Simulation summary

We ran HSE on Ba$_{2}$ZnAs$_{2}$ in Ibam and found that its calculated band gap is 1.21 eV.

We ran HSE on KGaAs$_{4}$ in Pnma and found that its calculated band gap is 0.87 eV.

When the (110) facet of tetragonal Sr$_{2}$MgTeO$_{6}$ is calculated with r²SCAN, the γ$_{surf}$ is 1.41 J m-2.

When Sn4S5 in I4/m is calculated with r²SCAN+rVV10, the difference in %R between polarizations (λ = 555 nm) is 9 points.

We ran AMSET without the carriers' screening of phonons (r²SCAN's bands fitted to HSE06's, without spin-orbit coupling) on ordered Mg$_{0.75}$Cd$_{0.25}$Sb in P2$_{1}$ (temperature: 300, bands: hse06, carriers: electrons, doping: 19) and found that its AMSET electron drift mobility at T = 300 K is 224 cm2/V·s, its AMSET-calculated n-type mobility at 300 K along the axis with the second-highest mobility is 236 cm2/V·s, its polar optical phonon (POP) fraction of intrinsic electron scattering at 300 K is 98 %, its intrinsic electron–polar-phonon scattering rate at 300 K is 27.4 per ps, its μ$_{n}$ from AMSET at 300 K and 10¹⁹ electrons/cm³ is 168 cm2/V·s and its AMSET n-type conductivity at 300 K for n = 10¹⁹ cm⁻³ is 269 S/cm.

When IrTaO$_{4}$ in P$\bar{4}$2$_{1}$m is calculated with r²SCAN, the shear modulus μ is 91 GPa and the elastic modulus is 245 GPa.

When Co$_{3}$Ni$_{2}$Pt in Cmmm is calculated with r²SCAN, the average volume per atom is 11.6 Å³/atom.

When W$_{6}$B$_{2}$Se$_{6}$S$_{9}$ in P31m is calculated with r²SCAN+rVV10, the net spin moment is 0.00 μ_B/atom.

When Li2CuVS4 in P222 is calculated with HSE, the calculated minimum vertical gap between the valence and conduction bands is 2.26 eV.

When FeCoPt$_{2}$ in P4/mmm is calculated with phonons alone in PBEsol, with the spins held in order, at 300 K, the phonon-limited electrical resistivity at 300 K is 4.23 μΩ cm and the phonon-limited electron mean free path at 300 K is 34.1 nm.

We ran r²SCAN on TaRu in P4/mmm and found that its net spin moment is 0.00 μ_B/atom.

When KTiO(NO$_{3}$)$_{3}$ in P2$_{1}$ is calculated with r²SCAN+rVV10, the shear modulus μ is 9 GPa and the elastic modulus is 22 GPa.

When Ti$_{3}$SnO in Cmcm is calculated with r²SCAN, the average volume per atom is 14.8 Å³/atom.

When CdZnSeS in R3m is calculated with phonons at Γ and the response to a field (r²SCAN), the zero-frequency dielectric constant ε(0) given to AMSET is 10.0 and the effective polar phonon energy is 32 meV.

We ran r²SCAN on PtAu$_{4}$ in R$\bar{3}$m and found that its mass density is 19.18 g/cc, its energy above the lowest-energy combination of other phases is 10 meV/atom, its atomization energy per atom is 3.83 eV/atom and its D(E$_{F}$) is 0.36 per eV per atom.

When Ni$_{5}$O$_{7}$ in C2/m is calculated with r²SCAN+U, the calculated band gap is 1.03 eV.

We ran r²SCAN on the (010) facet of AgGaS$_{2}$ (silver gallium disulfide) in Pmc2$_{1}$ and found that its γ$_{surf}$ is 0.25 J m-2.

We ran Boltzmann equation in r²SCAN on CsZnGaTe$_{3}$ in C2/c (temperature: 300) and found that its mean κ$_{lat}$ at T = 300 K obtained by solving the phonon Boltzmann equation with r2SCAN force constants is 0.58 W m⁻¹ K⁻¹, its minimum principal component of κ$_{ph}$(300 K) from the BTE at the r²SCAN level is 0.25 W m⁻¹ K⁻¹, its ratio of κ$_{L}$ in the most conductive direction to that in the least conductive at 300 K (Boltzmann transport, r²SCAN) is 2.99, its mean fractional phonon linewidth ⟨Γ/ω⟩ at T = 300 K from r²SCAN is 2.9 % and its off-diagonal share of κ$_{lat}$ at 300 K with the r2SCAN meta-GGA is 26 %.

When SiO$_{2}$ (silicon(IV) oxide) in Fdd2 is calculated with r²SCAN, the static dielectric constant ε$_{0}$ is 4.3. In the lab, SiO2 (amorphous, vitreous silica) shows a static permittivity of 3.8 (293 K).

We ran r²SCAN+U on CoRh2O4 in P21/m and found that its average volume per atom is 10.4 Å³/atom.

When Y2PaRu2 in Immm is calculated with linear response in r²SCAN, the electron-phonon interaction constant λ is 0.96.

When NaYO2 in R-3m is calculated with r²SCAN, the bulk modulus K is 90 GPa.

We ran r²SCAN+U on Cs$_{4}$KNiO$_{4}$ in P2$_{1}$/c and found that its average volume per atom is 27.9 Å³/atom.

We ran r²SCAN on RhAsSe in P213 and found that its mass density is 8.02 g/cc, its energy above the lowest-energy combination of other phases is 10 meV/atom and its atomization energy per atom is 4.28 eV/atom. Measurements on RhAsSe (pyrite-type derivative) find a density of 8.16 g/cm³ (298 K, X-ray density).